Task: estimate the rev-vdW-DF2 result for solid Mo(C5Me5)(CH2SiMe3)O2 (CH2SiMe3 has SMILES C[Si](C)(C)[CH2-]) (molecular crystal, space group Pnma, 4 formula units per primitive cell, hypothetical packing copied from the W analogue).
Answer: d_avg(Mo–O) 1.732 angstrom, d_avg(Mo–C) 2.392 angstrom, closest approach of hydrogen atoms in different molecules 2.08 angstrom, shortest intermolecular C···H distance 2.65 angstrom, shortest intermolecular O···H distance 2.55 angstrom and shortest intermolecular Mo···C distance 3.99 angstrom

Task: estimate the r²SCAN result for an O atom (bonded to 1 In and 2 Ga; 2.27 Å from the defect) at interstitial H (charge -1; as H on metal; nearest metals Ga at 1.7 Å, In at 1.7 Å, Ga at 2.6 Å, In at 2.9 Å and In at 3.4 Å) in non-crystalline In-Ga oxide of metal composition In:Ga = 3:1 (remark: not checked against measurements; a learned potential made the glass; usually not the lowest form at this charge; includes a lasting rearrangement of the glass; without the cell's charged background, about 0.2 eV higher per unit of positive charge; with the core hole its sign may differ).
Answer: O 1s binding energy shift without final-state effects, relative to the O average in the defect-free film -0.33 eV and initial-state O 1s core-level binding energy shift relative to the same atom in the defect-free structure -0.43 eV

Task: estimate the r²SCAN result for wurtzite Al0.67Sc0.33N carrying Hf on the cation sublattice at 2.08% site occupancy and C on the anion sublattice at 2.08% site occupancy (σ = 0, single SQS configuration, Al31Sc16HfCN47).
Answer: static dielectric constant perpendicular to c at fixed strain 9.68 and clamped static relative permittivity along the c axis 13.78

Task: estimate the rev-vdW-DF2 result for an ordered monolayer of the carboxylic acid C19H38O2 (R-COOH → RCOO* + H*, R = octadecyl, H* on a surface anion) on pristine m-WO3(001) (grafting density 3.69 molecules/nm², 2 per simulation cell) (remark: not checked against measurements; protons moved, so the layer isn't quite the equation's product).
Answer: reaction energy per molecule relative to the uncoated surface and gas-phase molecules (negative = favorable) -2.76 eV and monolayer formation energy per unit area from the uncoated surface and the gas (negative if favourable) -10.2 eV/nm²